LaMn2Ge2 [I4/mmm], (101) surface, 3.8 Å film by GGA-PBEsol → near-Fermi-level density of states (DOS, window half-width ≈ 0.2 eV) 0.920 states/eV per atom, spin polarisation of the electronic states near the Fermi level -26.26 %, maximum local spin moment 3.403 μ_B
B2 RuAl [Pm-3m], (110) surface, 10.6 Å film by GGA-PBEsol → near-Fermi-level density of states (DOS, window half-width ≈ 0.2 eV) 0.983 states/eV per atom
1T-tantalum disulphide, free-standing 2D crystal, thickness of 4 layers by optB88-vdW → near-Fermi-level density of states (DOS, window half-width ≈ 0.2 eV) 0.520 states/eV per atom
calcium monosilicide, (100) surface slab, ≈11 Å thick, Ca → Ba substitution at the outermost Ca sites by r²SCAN → near-Fermi-level density of states (DOS, window half-width ≈ 0.2 eV) 0.666 states/eV per atom
vanadium(III) nitride [F-43m, cubic] by LDA → near-Fermi-level density of states (DOS, window half-width ≈ 0.2 eV) 0.936 states/eV per atom, ⟨vF⟩ 2.479 10⁵ m/s
purple gold (AuAl2), (111) surface, 10.4 Å thick by WC → near-Fermi-level density of states (DOS, window half-width ≈ 0.2 eV) 0.502 states/eV per atom
vanadium(IV) oxide(R), (100) surface, 9.1 Å thick by vdW-DF2 → near-Fermi-level density of states (DOS, window half-width ≈ 0.2 eV) 0.363 states/eV per atom, spin polarisation of the electronic states near the Fermi level 98.99 %, maximum local spin moment 1.351 μ_B
Ni2SeS(11-20) surface [P-6m2, hexagonal], 3.6 Å thick by GGA-PBE → near-Fermi-level density of states (DOS, window half-width ≈ 0.2 eV) 1.017 states/eV per atom
AuCuGe2 [P-3m1], (10-10) surface, 6.9 Å film by GGA-PBE (remark: doubtful) → near-Fermi-level density of states (DOS, window half-width ≈ 0.2 eV) 0.320 states/eV per atom
NiPdSi(110) surface [F-43m, cubic], 3.9 Å thick by GGA-PBE → near-Fermi-level density of states (DOS, window half-width ≈ 0.2 eV) 0.473 states/eV per atom
YAlGe(100) surface [Cmcm, orthorhombic], 8.1 Å thick by LDA → near-Fermi-level density of states (DOS, window half-width ≈ 0.2 eV) 0.455 states/eV per atom
BiInSb2Te6 [Cm, monoclinic] by r2SCAN+rVV10 (remark: doubtful) → near-Fermi-level density of states (DOS, window half-width ≈ 0.2 eV) 0.047 states/eV per atom
orthorhombic platinum monosilicide(001) surface, 11.8 Å thick by GGA-PBEsol → near-Fermi-level density of states (DOS, window half-width ≈ 0.2 eV) 0.284 states/eV per atom
L11 PtAg(11-20) surface, 5.6 Å thick by GGA-PBE (remark: doubtful) → near-Fermi-level density of states (DOS, window half-width ≈ 0.2 eV) 0.565 states/eV per atom
FeCoNi(010) surface [Imm2, orthorhombic], 5.3 Å thick by GGA-PBE → near-Fermi-level density of states (DOS, window half-width ≈ 0.2 eV) 1.248 states/eV per atom, spin polarisation of the electronic states near the Fermi level -71.30 %, maximum local spin moment 2.860 μ_B
YMnAl(100) surface [P4/nmm, tetragonal], 6.3 Å thick by GGA-PBEsol → near-Fermi-level density of states (DOS, window half-width ≈ 0.2 eV) 0.786 states/eV per atom, spin polarisation of the electronic states near the Fermi level 0.16 %, maximum local spin moment 2.383 μ_B